Simulation summary

Ge2SiSb3 [C2/m]; r2SCAN+D4; D_calc 5.23 g/cm^3; ΔE vs. competing phases 73 meV per atom